- CsSrGaF6 in P312: r2SCAN meta-GGA effective mass of electrons in the (001) plane 0.60 mₑ, electron effective mass along c 0.57 mₑ
- GdS2H in #11: r2SCAN meta-GGA electron effective mass me* at 3° from a 1.2 mₑ, me* (3° from c*) 1.7 mₑ, me* along b 1.7 mₑ
- C6H24N4O8 in P-1: r2SCAN+rVV10 me* (19° from c*) 1.1 mₑ, me* (17° from [110]) 1.2 mₑ, me* (22° from [1−10]) 4.3 mₑ
- PtC10N2H8Cl4 in #2: r2SCAN+rVV10 me* (2° from [10−1]) 1.1 mₑ, me* (18° from [1−11]) 2.1 mₑ, me* (13° from [110]) 4.9 mₑ
- RaLi2GeS4 in #121: r2SCAN meta-GGA effective mass of electrons in the (001) plane 0.52 mₑ, electron effective mass along c 0.42 mₑ
- ICl in #14: r2SCAN+rVV10 electron effective mass me* at 8° from c 1.1 mₑ, electron effective mass at 8° from the normal to the bc plane 2.5 mₑ, me* along b 5.0 mₑ
- CdNa2Cl4 in #55: r2SCAN meta-GGA electron effective mass along c 0.40 mₑ, me* along b 0.46 mₑ, effective electron mass in the a direction 0.50 mₑ
- Al2CaC2 in #164: r2SCAN meta-GGA effective mass of electrons in the (001) plane 0.29 mₑ, electron effective mass along c 1.7 mₑ
- RhSr2O5 in #62: r2SCAN meta-GGA effective electron mass in the a direction 2.5 mₑ, electron effective mass along c 14 mₑ, me* along b 22 mₑ
- HgNaKSe2 in #13: r2SCAN+rVV10 electron effective mass at 8° from the normal to the bc plane 0.25 mₑ, me* along b 0.45 mₑ, electron effective mass me* at 8° from c 0.55 mₑ
- RhAlLi2O4 in #12: r2SCAN meta-GGA electron effective mass me* at 4° from c 0.65 mₑ, me* along b 1.4 mₑ, electron effective mass at 4° from the normal to the bc plane 23 mₑ
- TaCeO4 in #88: r2SCAN+U effective mass of electrons in the (001) plane 18 mₑ
- MgAlBO4 in Pnma: r2SCAN meta-GGA me* along b 0.45 mₑ, effective electron mass in the a direction 0.46 mₑ, electron effective mass along c 0.52 mₑ
- C19H14F2O5 in #2: r2SCAN+rVV10 electron effective mass me* at 17° from a 5.4 mₑ, me* (19° from c*) 11 mₑ
- RbSb(SO4)2 in R32: r2SCAN meta-GGA effective mass of electrons in the (001) plane 8.9 mₑ, electron effective mass along c 8.3 mₑ
- Ca4AcO(BO3)3 in Cm: r2SCAN meta-GGA electron effective mass me* at 4° from c 0.45 mₑ, me* along b 0.56 mₑ, electron effective mass at 4° from the normal to the bc plane 0.89 mₑ